Computed values

LiAsO₂ (P4mm) by DFT-LDA => effective mass of electrons 0.46 m_0
HgBe₃S₂Se₂ (Pmm2), under biaxial strain of +2% in the (010) plane, other dimensions fixed by GGA-PBEsol => effective mass of electrons 0.23 m_0
BiSb₃Se₄Te₂ (Pm), under biaxial strain of +3% in the (001) plane, other dimensions fixed by TPSS => effective mass of electrons 0.14 m_0
ordered CdS₀.₈Te₀.₂ (I4̄m2), same cell size and shape as Hg₅S₄Te by GGA-PBEsol => effective mass of electrons 0.07 m_0
GeSi3O8 (Cmmm), +0.8% biaxial strain in the (001) plane by GGA-PBEsol => effective mass of electrons 0.42 m_0
anatase TiO₂ (I4₁/amd) by GGA-PBEsol => effective mass of electrons 0.57 m_0 [measured: electron mass = 1 m_e (anatase, approximate)]
MgSc₂ZrO₆ (P2₁/c) by GGA-PBE (remark: doubtful) => effective mass of electrons 1.89 m_0
SrPbHf₂O₆ (P4/mmm) by GGA-PBE (remark: doubtful) => effective mass of electrons 0.82 m_0
SnSi₂O₆ (C2) by GGA-PBEsol => effective mass of electrons 0.57 m_0
ScGe₂SbTe₅ (P3m1), biaxial ε∥ = +2.4%, (0001) plane by DFT-LDA (remark: doubtful: the gap is so narrow that the bands may be inverted) => effective mass of electrons 0.40 m_0
vacancy-ordered double perovskite K₂PtBr₆, +1.2% shear, axes [110] and [001] by GGA-PBE (remark: doubtful: the differences between the cells may be largely numerical noise or rounding) => effective mass of electrons 0.51 m_0
ordered Sc₀.₇₅In₀.₂₅N (P2₁/m), uniaxial [100] strain of -0.75% by GGA-PBE => effective mass of electrons 0.48 m_0
CdAl2O4 (I-4), at 4 GPa by GGA-PBEsol => effective mass of electrons 0.36 m_0
KLiNb₂O₆ (C2), biaxial ε∥ = +2.4%, (001) plane by rSCAN (remark: doubtful) => effective mass of electrons 2.71 m_0
4H-SiC, biaxial ε∥ = -2.4%, (0001) plane by GGA-PBEsol => effective mass of electrons 0.34 m_0 [measured: unstrained SiC (4H, P63mc): electron mass = 0.36 m_e (300 K)]
CsBiF6 (R-3), +3.6% shear strain between [1-100] and [0001] by PBEsol+D3 (remark: doubtful: the differences between the cells may be largely numerical noise or rounding) => effective mass of electrons 1.17 m_0
ordered Ge₀.₅Si₂.₅N₄ (Pm) by GGA-PBE => effective mass of electrons 0.46 m_0
Y₅Ga₂N₇ (R3m), same cell size and shape as In₅Ga₂N₇ by GGA-PBEsol => effective mass of electrons 0.24 m_0
PbSnS₂ (R3m) by AM05 => effective mass of electrons 0.39 m_0
LaScNb₂O₈ (I4̄), uniaxial [001] strain of -3% by GGA-PBE (remark: doubtful) => effective mass of electrons 2.22 m_0
YSc₂InN₄ (Pmm2), under biaxial strain of +2% in the (001) plane, other dimensions fixed by rSCAN => effective mass of electrons 0.32 m_0
Cu2ClI (P3m1) by GGA-PBEsol => effective mass of electrons 0.19 m_0
K₂TaNbO₆ (Fm3̄m) by r²SCAN => effective mass of electrons 0.42 m_0
SnO (Pmn21) by rVV10 => effective mass of electrons 0.34 m_0
ZrSnS₂Se₂ (P3̄m1) by PBE+D3(BJ) => effective mass of electrons 0.46 m_0
LiHZnP₂O₇ (P1̄) by PBE+D3 => effective mass of electrons 0.52 m_0
CdZn3Se2Te2 (Pm), at 1 GPa by r2SCAN+D4 => effective mass of electrons 0.11 m_0
Sc₃YB₂N₆ (Cm), under biaxial strain of -3% in the (100) plane, other dimensions fixed by GGA-PBEsol => effective mass of electrons 1.02 m_0
BaHgGeSe₄ (Ama2), +1.8% shear, axes [001] and [010] by GGA-PBE => effective mass of electrons 0.50 m_0
W₂MoS₅Se (Cm), uniaxial [010] strain of +2% by PBE+D3(BJ) (remark: doubtful) => effective mass of electrons 0.61 m_0
In₃GaSe₂S₂ (R3m), biaxial ε∥ = -0.5%, (0001) plane by PBE+D3(BJ) => effective mass of electrons 0.12 m_0
Ba₃Ti₂O₇ (Fmm2) by GGA-PBEsol => effective mass of electrons 0.83 m_0